The (100) surface of cubic GaY$_4$Se$_3$ in Pm$\bar{3}$m, #221 was studied in RPBE, where its DFT (RPBE) adsorption energy for N* equals -0.10 eV.

The (130) surface of Zr3InN in Cmcm was studied in RPBE, where its DFT (RPBE) adsorption energy for N* equals -2.46 eV.

The (10$\bar{1}$0) surface of hexagonal Pt$_5$Sr in P6/mmm, #191 was studied in RPBE, where its DFT (RPBE) adsorption energy for N* equals 0.82 eV.

The (110) surface of MnFeSn4 in I422 was studied in RPBE, where its DFT (RPBE) adsorption energy for N* equals 0.07 eV.

Within RPBE, the (11$\bar{2}$1) surface of C40 Sn$_2$Hf is found to have a DFT (RPBE) adsorption energy for N* of -1.30 eV.

Within RPBE, the (100) surface of orthorhombic ZnBa$_4$O in Cmcm, #63 is found to have a DFT (RPBE) adsorption energy for N* of -1.01 eV.

The (01-18) surface of Tm4S3 in R-3m was studied in RPBE, where its DFT (RPBE) adsorption energy for N* equals -2.74 eV.

The (113) surface of tetragonal Ga$_8$PtHo$_2$ in P4/mmm, #123 was studied in RPBE, where its DFT (RPBE) adsorption energy for N* equals -0.18 eV.

The (100) surface of tetragonal Y$_4$GeSe$_3$ in I4/mmm, #139 was studied in RPBE, where its DFT (RPBE) adsorption energy for N* equals -0.05 eV.

Within RPBE, PrAsO in Imm2 (remark: +0.45 eV on another face) is found to have a DFT (RPBE) adsorption energy for N* of 1.06 eV.

Within RPBE, orthorhombic Sc$_4$As$_3$S in Cmmm, #65 is found to have a DFT (RPBE) adsorption energy for N* of 0.69 eV.

The (001) surface of orthorhombic Zn$_3$Sr$_4$Ge in Pmm2, #25 was studied in RPBE, where its DFT (RPBE) adsorption energy for N* equals -0.44 eV.

The (001) surface of tetragonal CoLa$_2$Sb$_4$ in P$\bar{4}$m2, #115 was studied in RPBE, where its DFT (RPBE) adsorption energy for N* equals -0.05 eV.

Within RPBE, the (110) surface of Pt2Mo-type Ni$_2$Mo is found to have a DFT (RPBE) adsorption energy for N* of -0.49 eV.

Within RPBE, the (001) surface of tetragonal TiSc$_2$N$_3$ in I4/mmm, #139 is found to have a DFT (RPBE) adsorption energy for N* of 0.78 eV.

The (010) surface of orthorhombic MnK$_2$P$_2$ in Ibam, #72 was studied in RPBE, where its DFT (RPBE) adsorption energy for N* equals 0.24 eV.